Computed values

HgAg$_{2}$GeTe$_{2}$Se$_{2}$ [Fmm2]
functional: r²SCAN+rVV10
average atomic basin volume of silver from Bader analysis: 24.1 Å3
average atomic basin volume of mercury from Bader analysis: 28.9 Å3
average atomic basin volume of germanium from Bader analysis: 18.6 Å3
average atomic basin volume of tellurium from Bader analysis: 37.0 Å3
average atomic basin volume of selenium from Bader analysis: 30.6 Å3